{"compound": "CaHAs", "space_group": "Pnma", "method": "DFT (LDA)", "bulk modulus B0 [GPa]": 46}
{"compound": "MgLaY", "space_group": "Cmcm", "method": "PET-MAD-S 1.6 (machine-learned potential)", "bulk modulus B0 [GPa]": 33}
{"compound": "Sn2Ge7Si3", "space_group": "P3m1", "method": "DFT-PBEsol", "bulk modulus B0 [GPa]": 65}
{"compound": "Cu2In2Te3S", "space_group": "C2", "method": "DFT-r2SCAN", "bulk modulus B0 [GPa]": 54}
{"compound": "YAg2Zn2", "space_group": "I4/mmm", "method": "SG4", "bulk modulus B0 [GPa]": 90}
{"compound": "ZrNi2Cu", "space_group": "I-4m2", "method": "SevenNet-l3i5 (machine-learned potential)", "bulk modulus B0 [GPa]": 165}
{"compound": "Na2CdSnTe4", "space_group": "I-4", "method": "MACE-MPA-0 (machine-learned potential)", "bulk modulus B0 [GPa]": 17}
{"compound": "WMoIrRh", "space_group": "Pmmm", "method": "PET-OMat-S (machine-learned potential)", "bulk modulus B0 [GPa]": 297}